uncovered (111) face of iridium, surface Ir atom (bonded to H and 9 Ir, and to Si of the adsorbate; 0.2 Å above the adsorbate-free surface's top heavy atom; one of 4 alike) beside reacted Si2H6 (split into H2Si2 (on Ir) and 4 × H (on Ir)), adsorption density 0.98 nm⁻² by RPBE ΔSCF on r2SCAN+rVV10 geometries (remark: its lab check passed, but had no case like this; other products may be lower) → Ir 4f7/2 binding energy (referenced to the Fermi level, calibrated to one measured line) 60.73 eV, Ir 4f7/2 binding energy shift relative to the substrate peak -0.08 eV